Calculated properties

According to DFT (r2SCAN), triclinic ZnTiO3 [P-1, no. 2] (+1% (001) biaxial strain) has a length of lattice vector a of 5.514 Å, a b of 5.548 Å, a c lattice constant of 5.706 Å, a ρ of 3.762 g/cc, a ⟨dNN⟩ of 1.847 Å and a d_min(O–first shell) of 1.760 Å. When unstrained ZnTiO3 (R-3) is measured, the density is 5.12 g/cm³ (298 K).
At the hybrid DFT (HSE06) level, rhombohedral La6IrO12 [R-3, no. 148] shows a cell volume per atom of 15.9 Å³/atom.
According to DFT-PBEsol, monoclinic GeN3Cl [P21/m, no. 11] has a bulk modulus K of 8 GPa.
At the PET-OMat-S (machine-learned potential) level, LiNbO3-type MgTiO3 [R3c] (-1% uniaxial strain along [11-20]) shows an elastic strain energy of 0.710 meV per atom and a uniaxial stress (tension positive) of -2.171 GPa.